DFT results

Na3UO4 (P2/c) | r²SCAN+U | largest spin moment within a sphere 0.87 μB
triclinic Bi3SbO7 (P-1) | r2SCAN meta-GGA | bulk modulus 83 GPa
monoclinic Hf2Nb3Ge4 (P2_1/c) | r2SCAN meta-GGA | resistivity times mean free path along worst axis 25.2 ×10⁻¹⁶ Ω m²
rhombohedral Ni3PtAl4 (R3) | r2SCAN meta-GGA | permittivity at 633 nm (ε1) 5.6 | permittivity at 633 nm (ε2) 15
orthorhombic Sr2Pd4Al5 (Pnma) | r2SCAN meta-GGA | electrons per atom (filled shells, Pd 4d) 9.4 | band centre from the Fermi level (filled shells, Pd 4d) -3.70 eV | electrons per atom (filled shells, Al 3p) 2.3 | band centre from the Fermi level (filled shells, Al 3p) -3.20 eV
monoclinic CoTaTe3 (P2_1/m) | r²SCAN+rVV10 | calculated band gap 0.0 eV
tetragonal CaMgPt2Al (I-4m2) | r2SCAN meta-GGA | plasma frequency 5.54 eV | rms Fermi velocity 7.90 ×10⁵ m/s | resistivity times mean free path 13.4 ×10⁻¹⁶ Ω m² | lowest plasma frequency 5.24 eV | highest plasma frequency 6.09 eV | resistivity times mean free path along best axis 11.9 ×10⁻¹⁶ Ω m²
monoclinic MoP3O9 (molybdenum tris(metaphosphate)) (Cc) | r²SCAN+U | magnetisation 0.20 T